First-principles data

RPBE ΔSCF on r2SCAN+rVV10 geometries gives a Ta atom (bonded to 5 Cl, and to Ni of the surface) of intact adsorbed TaCl5 on clean NiAl(110) surface (coverage 1.08 per nm²) (remark: not checked against measurements; less sure for a transition metal in a compound) a ΔE$_{B}$(Ta 4f7/2) relative to Ta bound to 5 Cl in TaCl$_{5}$(g), with the adsorbate-free work function φ added to the Fermi-referenced E$_{B}$ of -4.33 eV.